Calculations on the reaction O-H* + Hf(NMe2)4 → O-Hf(NMe2)3* + HNMe2 (Hf(NMe2)4 = tetrakis(dimethylamido)hafnium) at a full inhibitor layer of 1,2,4-triazole (bound by triazole + OH* → C2H2N3* + H2O; 4.2 per nm²) on OH-terminated amorphous HfO2 (6.7 OH nm⁻²) (1.19 nm² surface unit cell) with rev-vdW-DF2//r2SCAN+rVV10 (remark: not checked against measurements; one patch of a glass that a learned potential made) yield a transition-state energy relative to the separated reactants of 0.13 eV, an activation energy E_a referenced to the adsorbed state of 1.25 eV and an inhibitor-induced shift in transition-state energy (inhibited minus uninhibited surface, each at its best site) of 1.80 eV.

Calculations on the reaction N-H* + Ru(tmm)(CO)3 → N-Ru(CO)3(tmm·H)* (Ru(tmm)(CO)3 = tricarbonyl(trimethylenemethane)ruthenium) at a full inhibitor layer of acetylacetone (enol) (bound by Hacac + NH2* → C5H7O2* + NH3; 3.4 per nm²) on amorphous Si3N4 with 4.3×10¹⁴ cm⁻² NH2 and 4.3×10¹⁴ cm⁻² NH (1.16 nm² surface unit cell) with r2SCAN+rVV10 (remark: not checked against measurements; from a constrained structure, not a true saddle; its edge-sharing tetrahedra may be unusually reactive; one patch of a glass that a learned potential made; the slab has a lower form) yield a transition-state energy relative to the separated reactants of 3.45 eV, an activation energy E_a referenced to the adsorbed state of 3.94 eV and an inhibitor-induced shift in transition-state energy (inhibited minus uninhibited surface, each at its best site) of 3.08 eV.

With r2SCAN+rVV10, we obtain for the reaction HfCp(NMe2)3 → C11H22HfN3* + H* (by C-H scission; HfCp(NMe2)3 = (cyclopentadienyl)tris(dimethylamido)hafnium) at a full inhibitor layer of aniline (bound by aniline → C6H6N* + ½ H2; 1.9 per nm²), less one molecule per cell, on bare Ru(0001) (1.57 nm² cell) (remark: not checked against measurements) a transition-state energy relative to the separated reactants of -2.09 eV, an activation energy E_a referenced to the adsorbed state of 0.47 eV, an inhibitor-induced shift in transition-state energy (inhibited minus uninhibited surface, each at its best site) of 0.96 eV and a final-state energy with products adsorbed, relative to reactants at infinite separation of -3.21 eV.

With HSE06-D3(BJ)//r2SCAN+rVV10, we obtain for the reaction [C4H7O2]* + Ru(EtCp)2 → EtCp* + [C4H7O2]Ru(EtCp) (Ru(EtCp)2 = bis(ethylcyclopentadienyl)ruthenium) at a full inhibitor layer of butanoic acid (bound by nPrCOOH + OH* → C4H7O2* + H2O; 3.4 per nm²), less one molecule per cell, on OH-terminated amorphous SiO2 (4.1 OH nm⁻²) (1.45 nm² surface unit cell) (remark: not checked against measurements; from a constrained structure, not a true saddle; one patch of a glass that a learned potential made; the slab has a lower form) a transition-state energy relative to the separated reactants of 3.49 eV and an activation energy E_a referenced to the adsorbed state of 4.28 eV.

With r2SCAN+rVV10, we obtain for the reaction [C6H6N]* + MoCl5 → Cl* + [C6H6N]MoCl4 at a full inhibitor layer of aniline (bound by aniline + OH* → C6H6N* + H2O; 2.7 per nm²), less one molecule per cell, on OH-terminated amorphous TiO2 (4.1 OH nm⁻²) (1.46 nm² surface unit cell) (remark: not checked against measurements; from a constrained structure, not a true saddle; one patch of a glass that a learned potential made; the products lie above the transition state) a transition-state energy relative to the separated reactants of -1.69 eV.

With optB88-vdW//r2SCAN+rVV10, we obtain for the reaction [C8H20NSi]* + HfCp(NMe2)3 → NMe2* + [C8H20NSi]Hf(C5H5)(NMe2)2* (HfCp(NMe2)3 = (cyclopentadienyl)tris(dimethylamido)hafnium) at a full inhibitor layer of butyl(dimethylamino)dimethylsilane (bound by SiMe2(nBu)(NMe2) → SiC8H20N* + ½ H2; 1.3 per nm²) on clean Cu(111) surface (1.48 nm² surface unit cell) (remark: not checked against measurements; a structure isn't fully relaxed; from a constrained structure, not a true saddle) a transition-state energy relative to the separated reactants of 1.67 eV and an activation energy E_a referenced to the adsorbed state of 2.82 eV.

Calculations on the reaction P-O + H2 → P-H + H-O of one molecule with one P-O bond in borophosphosilicate glass (Si28B6P4O75, B:P:Si = 3:2:14) (one scissile bond (1.58 Å, chosen for a low TS), attacked P center bound to 4 O, leaving-group O to 1 P and 1 Si at 122° to the scissile bond) with rev-vdW-DF2 on r2SCAN+rVV10 geometries (remark: barely checked against measurements; the glass is a bond-switching model; probably about 0.2 eV too low, to judge by coupled cluster on molecules; the highest of 3 saddles; the H passes by way of another atom; a higher saddle may lie on the way) yield a saddle-point energy (isolated molecule + pristine glass taken as zero) of 1.01 eV and an activation energy relative to the molecule's lowest-energy state next to the bond of 1.05 eV.

With rev-vdW-DF2//r2SCAN+rVV10, we obtain for the reaction O-H* + Ru(EtCp)2 → O-Ru(EtCp)* + EtCpH (Ru(EtCp)2 = bis(ethylcyclopentadienyl)ruthenium) at a full inhibitor layer of bis(dimethylamino)dimethylsilane (bound by SiMe2(NMe2)2 + H* → SiC4H12N* + C2H7N; 1.8 per nm²), less one molecule per cell, on OH-terminated amorphous Al2O3 (7.2 OH nm⁻²) (1.11 nm² surface unit cell) (remark: not checked against measurements; an unconfirmed saddle; one patch of a glass that a learned potential made; the slab has a lower form) a transition-state energy relative to the separated reactants of 0.86 eV, an activation energy E_a referenced to the adsorbed state of 1.92 eV and an inhibitor-induced shift in transition-state energy (inhibited minus uninhibited surface, each at its best site) of -0.07 eV.

With rev-vdW-DF2//r2SCAN+rVV10, we obtain for the reaction MoOF4 → MoF4* + O* at a full inhibitor layer of acetylacetone (enol) (bound by Hacac → C5H7O2* + ½ H2; 2.7 per nm²), less one molecule per cell, on clean W(110) surface (1.48 nm² surface unit cell) (remark: not checked against measurements; its electronic state is in doubt) a transition-state energy relative to the separated reactants of -3.66 eV, an activation energy E_a referenced to the adsorbed state of 0.30 eV, an inhibitor-induced shift in transition-state energy (inhibited minus uninhibited surface, each at its best site) of -0.07 eV and a final-state energy with products adsorbed, relative to reactants at infinite separation of -4.49 eV.

Calculations on the reaction Si-O + H2 → Si-H + H-O of one molecule with one Si-O bond in Si32C16O48H32 model of organosilicate glass (SiCOH) in which one bridge in four is CH2 (one site picked for a low-lying product, d(Si–O) = 1.62 Å, ∠Si–O–Si = 162°, attacked Si bound to 4 O, leaving O to 2 Si) with r2SCAN+rVV10 (remark: barely checked against measurements; the glass is a bond-switching model; probably about 0.2 eV too low, to judge by coupled cluster on molecules) yield a saddle-point energy (isolated molecule + pristine glass taken as zero) of 2.36 eV and an activation energy relative to the molecule's lowest-energy state next to the bond of 2.45 eV.

Calculations on the reaction [C4H9S]* + Hf(NMe2)4 → NMe2* + [C4H9S]Hf(NMe2)3 (Hf(NMe2)4 = tetrakis(dimethylamido)hafnium) at a full inhibitor layer of butanethiol (bound by BuSH → C4H9S* + ½ H2; 5.6 per nm²), less one molecule per cell, on clean TiN (100) facet (1.78 nm² surface unit cell) with r2SCAN+rVV10 (remark: not checked against measurements; from a constrained structure, not a true saddle; the reference layer relaxed to a lower form) yield a transition-state energy relative to the separated reactants of 2.55 eV.

Calculations on the reaction O-[C4H12NSi]* + HfCl4 → O-HfCl3* + [C4H12NSi]Cl at a full inhibitor layer of bis(dimethylamino)dimethylsilane (bound by SiMe2(NMe2)2 + H* → SiC4H12N* + C2H7N; 3.1 per nm²) on OH-terminated amorphous Ta2O5 (4.7 OH nm⁻²) (1.27 nm² surface unit cell) with HSE06-D3(BJ)//r2SCAN+rVV10 (remark: not checked against measurements; one patch of a glass that a learned potential made; the slab has a lower form) yield a transition-state energy relative to the separated reactants of 1.20 eV, an activation energy E_a referenced to the adsorbed state of 1.73 eV, a final-state energy with products adsorbed, relative to reactants at infinite separation of -0.09 eV and a ΔE_rxn (separated reactants → separated products) of -0.04 eV.

With r2SCAN+rVV10, we obtain for the reaction Si-H + HBr → Si-Br + H2 of one molecule with one Si-H bond in hydrogenated amorphous SiCN with 39 atomic percent hydrogen (simulated as Si36N22C28H54) (at a representative 1.5 Å Si–H bond, with the attacked Si coordinated by 1 H, 1 N and 2 C, and the leaving H by 1 Si) (remark: barely checked against measurements; the glass is a bond-switching model; probably about 0.2 eV too low, to judge by coupled cluster on molecules) a saddle-point energy (isolated molecule + pristine glass taken as zero) of 0.71 eV and an activation energy relative to the molecule's lowest-energy state next to the bond of 1.22 eV.

Calculations on the reaction MoO2Cl2 → MoOCl2* + O* at a full inhibitor layer of pivalic acid (bound by tBuCOOH → C5H9O* + O* + ½ H2; 2.6 per nm²) on clean Mo(110) surface (1.54 nm² surface unit cell) with optB88-vdW//r2SCAN+rVV10 (remark: not checked against measurements; from a constrained structure, not a true saddle; the inhibitors move aside, over an unknown barrier; the top may be a constrained point on the way into the layer) yield a transition-state energy relative to the separated reactants of -0.14 eV and an inhibitor-induced shift in transition-state energy (inhibited minus uninhibited surface, each at its best site) of 4.49 eV.

With r2SCAN+rVV10, we obtain for the reaction CoCp2 → Co(C5H5)* + C5H5* (CoCp2 = bis(cyclopentadienyl)cobalt) at a full inhibitor layer of (dimethylamino)trimethylsilane (bound by SiMe3(NMe2) → SiC5H14N* + ½ H2; 2.0 per nm²), less one molecule per cell, on clean Co(0001) surface (1.47 nm² surface unit cell) (remark: not checked against measurements; from a constrained structure, not a true saddle; the inhibitors move aside, over an unknown barrier) a transition-state energy relative to the separated reactants of 0.06 eV, an activation energy E_a referenced to the adsorbed state of 1.20 eV and an inhibitor-induced shift in transition-state energy (inhibited minus uninhibited surface, each at its best site) of 1.24 eV.

Calculations on the reaction MoCl5 → MoCl4* + Cl* at a full inhibitor layer of bis(dimethylamino)dimethylsilane (bound by SiMe2(NMe2)2 + H* → SiC4H12N* + C2H7N; 1.9 per nm²) on disordered RuO2 layer on Ru(0001), with 3.8 OH per nm² (a model of ruthenium's native oxide) (1.57 nm² surface unit cell) with r2SCAN+rVV10 (remark: not checked against measurements; from a constrained structure, not a true saddle; one patch of a glass that a learned potential made; other bonds change too) yield a transition-state energy relative to the separated reactants of -1.81 eV and an inhibitor-induced shift in transition-state energy (inhibited minus uninhibited surface, each at its best site) of 0.44 eV.

Calculations on the reaction Si-CH3 + CH3OH → Si-OCH3 + CH4 of one molecule with one Si-CH3 bond in OSG (SiCOH) with two methyl groups per three Si atoms (modeled as Si27C18O45H54) (lowest among the bonds of this kind examined) with r2SCAN on r2SCAN+rVV10 geometries (remark: barely checked against measurements; the glass is a bond-switching model; probably about 0.2 eV too low, to judge by coupled cluster on molecules) yield a saddle-point energy (isolated molecule + pristine glass taken as zero) of 1.70 eV.